Crystal, Symmetry, System, Theory, A_iso(¹³C) [MHz], Axial component b of the carbon-13 hyperfine tensor (A∥ = a + 2b) [MHz], Voronoi atomic spin population ρ [electrons], Integrated s spin density inside the atomic PAW sphere [electrons], p-orbital spin population in the atom's PAW sphere [electrons]
4H-SiC, P63mc, "As on Si's site next to a vacancy of C, 4H polytype, charge 0, spin 1/2, on the hexagonal site of Si and the quasi-cubic site of C, about Cs symmetry, nucleus: C with 4 Si at 1.87 to 1.90 Å, 1.88 Å from the atom with the most spin, mean of 2 alike", HSE06, 27.0, 3.50, 0.041, 0.004, 0.016